DFT results

Within hybrid DFT (HSE06), a Fe$_8$Sn(1 0 0) slab in I4/mmm (11.3 Å film) is found to have a theoretical band gap E$_g$ of 0.00 eV. Sr$_2$AgPdNi$_8$ in P$\bar{6}$m2 was studied in rSCAN (remark: doubtful), where its magnetization M equals 0.37 Bohr magnetons per atom. Within HISS, a Na$_2$ThAs$_2$(10$\bar{1}$1) slab in P$\bar{3}$m1 (13.7 Å film) is found to have an ionisation energy of 4.86 eV. Within hybrid DFT (HSE06), Sn$_3$GeO$_8$ in C222 is found to have a theoretical widest gap in the density of states around E$_F$ of 3.260 eV and a theoretical occupied-unoccupied gap of 3.260 eV. Within DFT (r2SCAN), SnTaNbO$_6$ in Cm (remark: doubtful) is found to have a hole effective mass (harmonic mean over directions) of 2.282 m0. Within HSE06+D3, a 2D form of ScInS$_3$ in P2$_1$/m (2 layers) is found to have an average nearest-neighbour interatomic distance of 2.466 angstrom, a thickness d from the bottommost to the topmost atom of 17.38 angstrom and an average layer-to-layer distance of 9.991 angstrom. A neutral Ge-on-Pd antisite (4-fold site) in CaPd$_2$GeSi in P4/nmm (40-atom cell, from the pure elements) was studied in optB88-vdW (remark: doubtful: it includes the strain energy of another functional's geometry), where its energy of formation equals 1.18 eV. A Pb atom occupying an Ag lattice site in stannite-type Ag$_2$ZnSnS$_4$ (1 in 8) was studied in DFT (r2SCAN), where its substitution energy equals 0.77 eV. Within MS0, A-type Y$_2$O$_3$ is found to have a theoretical widest gap in the density of states around E$_F$ of 4.794 eV and a theoretical occupied-unoccupied gap of 4.794 eV. Measurements on Y2O3 (cubic, Ia-3) find a band gap of 5.6 eV. 1T-PtSe2 in P-3m1 was studied in r²SCAN+D3(BJ), where its lattice constant a equals 3.730 angstrom and its c equals 5.232 angstrom. In experiments on PtSe2 (P-3m1), a = 3.73, c = 5.07 Å (CdI2 type, X-ray diffraction). Within hybrid DFT (HSE06), a Ni atom occupying a Co lattice site (site 4 of 5) in Co$_5$Pt$_7$ in Cm (1 in 15) is found to have a density of states N(E) averaged over approximately E$_F$ ± 0.4 eV of 0.348 states/eV per atom, a spin polarization around the Fermi energy of -14.28 %, a M$_{tot}$ per cell of 38 μB and a largest local magnetic moment (spin contribution) of 2.442 μB. A neutral Hf vacancy (site 4 of 4) in Hf4CN3 in C2/m (48-atom cell, from the pure elements) was studied in PET-OMAD-S (machine-learned potential), where its energy of formation equals 5.81 eV.